First-principles data

Q: What does HSE06 give for the TiWNi₂Si₂ (010) surface (P2₁/m, #11) (t_film = 3.6 Å) (remark: doubtful: it includes the strain energy of another functional's geometry)?
A: The surface energy is 2.48 J/m2.

Task: estimate the PBEsol result for the La₂YRhPd₂Sn₃ (010) surface (Amm2, #38) (t_film = 6.5 Å).
Answer: surface energy 1.25 J/m2

Q: What does r2SCAN give for the (11-20) surface of CoNi3Cu2 (P3m1) (3.7 Å film)?
A: The surface energy is 2.27 J/m2.

Task: estimate the HSE06 result for the Sc₅GeS₄ (110) surface (I4/m, #87) (t_film = 11.7 Å) (remark: doubtful: it includes the strain energy of another functional's geometry).
Answer: surface energy 0.86 J/m2

Task: estimate the AM05 result for the Ga₃NPAs (010) surface (Imm2, #44) (t_film = 7.4 Å) (remark: doubtful: it includes the strain energy of another functional's geometry).
Answer: surface energy 0.65 J/m2

Task: estimate the PET-OMat-S (machine-learned potential) result for the CoCu₅Sn₆ (11-20) surface (R-3, #148) (t_film = 10.6 Å).
Answer: surface energy 0.78 J/m2

Task: estimate the PET-OMAD-S (machine-learned potential) result for the BaIrAs₂ (001) surface (Cmcm, #63) (t_film = 6.8 Å).
Answer: surface energy 0.70 J/m2

Task: estimate the r2SCAN result for the (0001) surface of hcp Sn (P63/mmc) (21.3 Å film).
Answer: surface energy 0.36 J/m2
In experiments on Sn (I41/amd), the mean surface energy is 0.673 J/m² (at melting point, in vacuum, zero creep).

Task: estimate the r²SCAN+D4 result for the RbK₂Bi (11-20) surface (P-6m2, #187) (t_film = 6.2 Å).
Answer: surface energy 0.20 J/m2

Q: What does PET-OMat-S+D3(BJ) (machine-learned potential) give for the SrCoAsO₆ (11-20) surface (P312, #149) (t_film = 7.3 Å)?
A: The surface energy is 0.85 J/m2.

Task: estimate the HSE06 result for the Ag₃Al (001) surface (C2/c, #15) (t_film = 9.4 Å) (remark: doubtful: it includes the strain energy of another functional's geometry).
Answer: surface energy 0.81 J/m2

Q: What does r2SCAN give for the NbRh (100) surface (Pmma, #51) (t_film = 20.4 Å)?
A: The surface energy is 2.24 J/m2.

Task: estimate the HSE06 result for the Nb₄N₅ (110) surface (I4/m, #87) (t_film = 9.7 Å) (remark: doubtful: it includes the strain energy of another functional's geometry).
Answer: surface energy 2.35 J/m2

Q: What does PET-MAD-S 1.6 (machine-learned potential) give for the Ra₂Si (110) surface (Fm-3m, #225) (t_film = 11.4 Å)?
A: The surface energy is 0.46 J/m2.

Q: What does r²SCAN+D3(BJ) give for the CdZn₄SeTe₄ (100) surface (Imm2, #44) (t_film = 8.6 Å)?
A: The surface energy is 0.45 J/m2.

Task: estimate the HISS+SOC result for the (010) surface of BaPt2GeBi (P21/m) (9.3 Å film) (remark: doubtful: it includes the strain energy of another functional's geometry).
Answer: surface energy 0.68 J/m2